Computed values

1. B3H12N (space group Cmcm, orthorhombic): r2SCAN+rVV10 shifted to the HSE06 gap E_onset (direct absorption, α = 1/μm) 7.05 eV, calculated absorption onset relative to the band gap 0.30 eV, E_onset (direct absorption, α = 10/μm) 7.45 eV, direct contribution to the absorption coefficient at 589 nm 0.00 per μm, photovoltaic efficiency limit of a 0.5 μm film from direct optical transitions 0.0 %
2. NaTbSe2 (space group R-3m): r2SCAN+rVV10 shifted to the HSE06 gap (remark: 4f levels left out) E_onset (direct absorption, α = 1/μm) 3.60 eV, calculated absorption onset relative to the band gap 1.01 eV, E_onset (direct absorption, α = 10/μm) 3.66 eV, direct contribution to the absorption coefficient at 589 nm 0.00 per μm, photovoltaic efficiency limit of a 0.5 μm film from direct optical transitions 0.6 %
3. F13K2 (space group P-1, triclinic): r2SCAN shifted to the HSE06 gap E_onset (direct absorption, α = 1/μm) 4.14 eV, calculated absorption onset relative to the band gap 0.25 eV, E_onset (direct absorption, α = 10/μm) 4.96 eV, direct contribution to the absorption coefficient at 589 nm 0.00 per μm, photovoltaic efficiency limit of a 0.5 μm film from direct optical transitions 0.0 %
4. o'-P2O5 (space group Pnma): r2SCAN+rVV10 shifted to the HSE06 gap E_onset (direct absorption, α = 1/μm) 7.62 eV, calculated absorption onset relative to the band gap 0.18 eV, E_onset (direct absorption, α = 10/μm) 9.39 eV, direct contribution to the absorption coefficient at 589 nm 0.00 per μm, photovoltaic efficiency limit of a 0.5 μm film from direct optical transitions 0.0 %
5. F6FrK5 (space group C2/m, monoclinic): r2SCAN shifted to the HSE06 gap E_onset (direct absorption, α = 1/μm) 7.58 eV, calculated absorption onset relative to the band gap 0.09 eV, E_onset (direct absorption, α = 10/μm) 8.48 eV, direct contribution to the absorption coefficient at 589 nm 0.00 per μm, photovoltaic efficiency limit of a 0.5 μm film from direct optical transitions 0.0 %
6. AlBiGeO5 (space group C2/c, monoclinic): r2SCAN shifted to the HSE06 gap E_onset (direct absorption, α = 1/μm) 4.14 eV, calculated absorption onset relative to the band gap 0.45 eV, E_onset (direct absorption, α = 10/μm) 4.62 eV, direct contribution to the absorption coefficient at 589 nm 0.00 per μm, photovoltaic efficiency limit of a 0.5 μm film from direct optical transitions 0.1 %
7. BMgO4V (space group Cmcm, orthorhombic): r2SCAN+U shifted to the HSE06 gap E_onset (direct absorption, α = 1/μm) 3.45 eV, calculated absorption onset relative to the band gap 0.12 eV, E_onset (direct absorption, α = 10/μm) 4.78 eV, direct contribution to the absorption coefficient at 589 nm 0.00 per μm, photovoltaic efficiency limit of a 0.5 μm film from direct optical transitions 1.3 %
8. GeK2O6Po (space group R3, rhombohedral): r2SCAN shifted to the HSE06 gap E_onset (direct absorption, α = 1/μm) 3.19 eV, calculated absorption onset relative to the band gap 0.28 eV, E_onset (direct absorption, α = 10/μm) 3.54 eV, direct contribution to the absorption coefficient at 589 nm 0.00 per μm, photovoltaic efficiency limit of a 0.5 μm film from direct optical transitions 3.0 %
9. TlPF6 (thallium hexafluorophosphate) (space group R-3m, rhombohedral): r2SCAN shifted to the HSE06 gap + SOC E_onset (direct absorption, α = 1/μm) 7.08 eV, calculated absorption onset relative to the band gap 0.29 eV, E_onset (direct absorption, α = 10/μm) 7.12 eV, direct contribution to the absorption coefficient at 589 nm 0.00 per μm, photovoltaic efficiency limit of a 0.5 μm film from direct optical transitions 0.0 %
10. H8N4NaY (space group Cc, monoclinic): r2SCAN shifted to the HSE06 gap E_onset (direct absorption, α = 1/μm) 4.54 eV, calculated absorption onset relative to the band gap 0.13 eV, E_onset (direct absorption, α = 10/μm) 5.81 eV, direct contribution to the absorption coefficient at 589 nm 0.00 per μm, photovoltaic efficiency limit of a 0.5 μm film from direct optical transitions 0.0 %
11. YB5O9 (yttrium pentaborate) (space group P21/c, monoclinic): r2SCAN shifted to the HSE06 gap E_onset (direct absorption, α = 1/μm) 7.53 eV, calculated absorption onset relative to the band gap 0.13 eV, E_onset (direct absorption, α = 10/μm) 7.88 eV, direct contribution to the absorption coefficient at 589 nm 0.00 per μm, photovoltaic efficiency limit of a 0.5 μm film from direct optical transitions 0.0 %
12. Bi2CuO12Se4 (space group P21/c, monoclinic): r2SCAN shifted to the HSE06 gap E_onset (direct absorption, α = 1/μm) 3.91 eV, calculated absorption onset relative to the band gap 0.05 eV, E_onset (direct absorption, α = 10/μm) 5.76 eV, direct contribution to the absorption coefficient at 589 nm 0.00 per μm, photovoltaic efficiency limit of a 0.5 μm film from direct optical transitions 0.0 %
13. KGe2Cl5 (space group I4/mcm): r2SCAN+rVV10 shifted to the HSE06 gap E_onset (direct absorption, α = 1/μm) 3.62 eV, calculated absorption onset relative to the band gap 0.13 eV, E_onset (direct absorption, α = 10/μm) 3.80 eV, direct contribution to the absorption coefficient at 589 nm 0.00 per μm, photovoltaic efficiency limit of a 0.5 μm film from direct optical transitions 0.8 %
14. Cl4CsKMg (space group P21/m, monoclinic): r2SCAN+rVV10 shifted to the HSE06 gap E_onset (direct absorption, α = 1/μm) 6.72 eV, calculated absorption onset relative to the band gap 0.33 eV, E_onset (direct absorption, α = 10/μm) 7.51 eV, direct contribution to the absorption coefficient at 589 nm 0.00 per μm, photovoltaic efficiency limit of a 0.5 μm film from direct optical transitions 0.0 %
15. ClNb3O7 (space group Pnma, orthorhombic): r2SCAN shifted to the HSE06 gap E_onset (direct absorption, α = 1/μm) 3.55 eV, calculated absorption onset relative to the band gap 0.20 eV, E_onset (direct absorption, α = 10/μm) 3.88 eV, direct contribution to the absorption coefficient at 589 nm 0.00 per μm, photovoltaic efficiency limit of a 0.5 μm film from direct optical transitions 1.1 %
16. Br6H2Si (space group C2/c, monoclinic): r2SCAN+rVV10 shifted to the HSE06 gap E_onset (direct absorption, α = 1/μm) 5.44 eV, calculated absorption onset relative to the band gap 0.15 eV, E_onset (direct absorption, α = 10/μm) 5.71 eV, direct contribution to the absorption coefficient at 589 nm 0.00 per μm, photovoltaic efficiency limit of a 0.5 μm film from direct optical transitions 0.0 %
17. SrZnSn(PO4)2 (space group P-1): r2SCAN shifted to the HSE06 gap E_onset (direct absorption, α = 1/μm) 4.53 eV, calculated absorption onset relative to the band gap 0.01 eV, E_onset (direct absorption, α = 10/μm) 4.54 eV, direct contribution to the absorption coefficient at 589 nm 0.00 per μm, photovoltaic efficiency limit of a 0.5 μm film from direct optical transitions 0.0 %
18. B3BiF12 (space group P63/m, hexagonal): r2SCAN shifted to the HSE06 gap + SOC E_onset (direct absorption, α = 1/μm) 6.54 eV, calculated absorption onset relative to the band gap 0.21 eV, E_onset (direct absorption, α = 10/μm) 6.54 eV, direct contribution to the absorption coefficient at 589 nm 0.00 per μm, photovoltaic efficiency limit of a 0.5 μm film from direct optical transitions 0.0 %
19. Ba2S7Si2Zn (space group C2/c, monoclinic): r2SCAN+rVV10 shifted to the HSE06 gap E_onset (direct absorption, α = 1/μm) 4.31 eV, calculated absorption onset relative to the band gap 0.41 eV, E_onset (direct absorption, α = 10/μm) 4.72 eV, direct contribution to the absorption coefficient at 589 nm 0.00 per μm, photovoltaic efficiency limit of a 0.5 μm film from direct optical transitions 0.0 %
20. Br5CdKZn (space group C2/c, monoclinic): r2SCAN+rVV10 shifted to the HSE06 gap E_onset (direct absorption, α = 1/μm) 4.01 eV, calculated absorption onset relative to the band gap 0.14 eV, E_onset (direct absorption, α = 10/μm) 4.59 eV, direct contribution to the absorption coefficient at 589 nm 0.00 per μm, photovoltaic efficiency limit of a 0.5 μm film from direct optical transitions 0.0 %
21. NaO5SiU (space group C2/c, monoclinic): r2SCAN+U shifted to the HSE06 gap E_onset (direct absorption, α = 1/μm) 5.12 eV, calculated absorption onset relative to the band gap 1.14 eV, E_onset (direct absorption, α = 10/μm) 5.35 eV, direct contribution to the absorption coefficient at 589 nm 0.00 per μm, photovoltaic efficiency limit of a 0.5 μm film from direct optical transitions 0.0 %
22. Cl3GaPb (space group C2/m, monoclinic): r2SCAN shifted to the HSE06 gap + SOC E_onset (direct absorption, α = 1/μm) 3.29 eV, calculated absorption onset relative to the band gap 0.18 eV, E_onset (direct absorption, α = 10/μm) 3.73 eV, direct contribution to the absorption coefficient at 589 nm 0.00 per μm, photovoltaic efficiency limit of a 0.5 μm film from direct optical transitions 2.2 %
23. Li3FeN2 (lithium iron nitride) (space group Ibam, orthorhombic): r2SCAN shifted to the HSE06 gap E_onset (direct absorption, α = 1/μm) 3.42 eV, calculated absorption onset relative to the band gap 0.29 eV, E_onset (direct absorption, α = 10/μm) 3.51 eV, direct contribution to the absorption coefficient at 589 nm 0.00 per μm, photovoltaic efficiency limit of a 0.5 μm film from direct optical transitions 1.5 %
24. FrSr2AtO6 (space group R3): r2SCAN shifted to the HSE06 gap E_onset (direct absorption, α = 1/μm) 3.06 eV, calculated absorption onset relative to the band gap 0.24 eV, E_onset (direct absorption, α = 10/μm) 3.30 eV, direct contribution to the absorption coefficient at 589 nm 0.00 per μm, photovoltaic efficiency limit of a 0.5 μm film from direct optical transitions 3.8 %
25. Ba2F2Se (space group I4/mmm, tetragonal): r2SCAN+rVV10 shifted to the HSE06 gap E_onset (direct absorption, α = 1/μm) 3.99 eV, calculated absorption onset relative to the band gap 0.14 eV, E_onset (direct absorption, α = 10/μm) 4.86 eV, direct contribution to the absorption coefficient at 589 nm 0.00 per μm, photovoltaic efficiency limit of a 0.5 μm film from direct optical transitions 0.1 %
26. Ge2Na6S7 (space group C2/c, monoclinic): r2SCAN shifted to the HSE06 gap E_onset (direct absorption, α = 1/μm) 3.81 eV, calculated absorption onset relative to the band gap 0.14 eV, E_onset (direct absorption, α = 10/μm) 4.14 eV, direct contribution to the absorption coefficient at 589 nm 0.00 per μm, photovoltaic efficiency limit of a 0.5 μm film from direct optical transitions 0.4 %
27. Ag2F4Sr (space group Cmmm, orthorhombic): r2SCAN shifted to the HSE06 gap E_onset (direct absorption, α = 1/μm) 4.05 eV, calculated absorption onset relative to the band gap 1.12 eV, E_onset (direct absorption, α = 10/μm) 5.29 eV, direct contribution to the absorption coefficient at 589 nm 0.00 per μm, photovoltaic efficiency limit of a 0.5 μm film from direct optical transitions 0.2 %
28. TbCmV2O8 (space group I-4m2, tetragonal): r2SCAN shifted to the HSE06 gap (remark: 4f levels left out) E_onset (direct absorption, α = 1/μm) 4.37 eV, calculated absorption onset relative to the band gap 0.33 eV, E_onset (direct absorption, α = 10/μm) 4.89 eV, direct contribution to the absorption coefficient at 589 nm 0.00 per μm, photovoltaic efficiency limit of a 0.5 μm film from direct optical transitions 0.0 %
29. SrHPO3·H2O (space group P21/c, monoclinic): r2SCAN+rVV10 shifted to the HSE06 gap E_onset (direct absorption, α = 1/μm) 8.00 eV, calculated absorption onset relative to the band gap 0.35 eV, E_onset (direct absorption, α = 10/μm) 8.46 eV, direct contribution to the absorption coefficient at 589 nm 0.00 per μm, photovoltaic efficiency limit of a 0.5 μm film from direct optical transitions 0.0 %
30. C7H10B2O5 (space group P-1, triclinic): r2SCAN+rVV10 shifted to the HSE06 gap E_onset (direct absorption, α = 1/μm) 4.63 eV, calculated absorption onset relative to the band gap 0.03 eV, E_onset (direct absorption, α = 10/μm) 4.68 eV, direct contribution to the absorption coefficient at 589 nm 0.00 per μm, photovoltaic efficiency limit of a 0.5 μm film from direct optical transitions 0.0 %
31. I4K2O20U3 (space group P-1, triclinic): r2SCAN shifted to the HSE06 gap E_onset (direct absorption, α = 1/μm) 4.11 eV, calculated absorption onset relative to the band gap 0.06 eV, E_onset (direct absorption, α = 10/μm) 4.68 eV, direct contribution to the absorption coefficient at 589 nm 0.00 per μm, photovoltaic efficiency limit of a 0.5 μm film from direct optical transitions 0.0 %
32. B2Bi4O9 (space group P21/c, monoclinic): r2SCAN shifted to the HSE06 gap + SOC E_onset (direct absorption, α = 1/μm) 3.73 eV, calculated absorption onset relative to the band gap 0.18 eV, E_onset (direct absorption, α = 10/μm) 4.04 eV, direct contribution to the absorption coefficient at 589 nm 0.00 per μm, photovoltaic efficiency limit of a 0.5 μm film from direct optical transitions 0.6 %